Task: estimate the r2SCAN on r2SCAN+rVV10 geometries result for a surface Hf atom (bonded to 6 O, and to F of the adsorbate; 3.7 Å below the adsorbate-free surface's top heavy atom) beside intact adsorbed WF6 on amorphous HfO2 with 6.7 F per nm² (coverage 0.84 per nm²) (remark: one small patch, and a learned potential made the glass; the surface is metastable, as it has a lower form; a bond of the surface opens).
Answer: ground-state QTAIM charge of Hf 2.66 e and Bader atomic charge q(Hf) in the core-hole final state, hole charge counted 2.81 e

Task: estimate the r2SCAN result for cleavage fracture on a (111) plane decorated with Hf_Co substitutional defects in cubic CoSi2 (Fm-3m, cubic) (fluorite (C1) structure, 2.05 Hf atoms/nm², i.e. 1 per 4 primitive cells of the cleavage plane, no net charge in the cell, fracture between atomic planes separated by 1.53 Å, both surfaces terminated by Si, Hf located on the relaxed fracture surface).
Answer: Hf Bader charge 1.43 e, nearest Hf–Si separation 2.625 Å and Hf height above the topmost host atom -0.28 Å

Q: What does r2SCAN give for the complex formed by a H interstitial defect and La incorporated on the Zr sublattice in ordered Hf0.5Zr0.5O2 (Pc, monoclinic) (polar orthorhombic phase, Hf and Zr in alternate (001) planes, charge -2, atom: Hf with 7 O at 2.01 to 2.26 Å and 1 H at 2.04 Å, 2.0 Å from the defect)?
A: The Hf Bader charge q (ground state) is 2.59 e and the Δq_Bader(Hf) relative to the pristine bulk is -0.07 e.